First-principles data

## a shorted capacitor of wurtzite Al0.67Sc0.33N (0001) between Ti-ended TiN(111) electrodes, 8 cation planes thick, ordered alloy with zigzag chains of the rarer cation, rock-salt TiN strained to fit the film, abrupt single-domain model, with 1 N removed and 1 O added for each outermost cation at its top interface, polarized toward the top interface, at the interface that the polarization points away from
r²SCAN+rVV10 results
remark: not checked against measurements; the electrode is strained by up to 5.6%
Sc(film)–Ti(electrode) contacts per unit interface area: 14.5 per nm²
shortest distance from a film scandium atom to an electrode titanium atom: 2.68 Å
average Sc(film)–Ti(electrode) bond length: 3.17 Å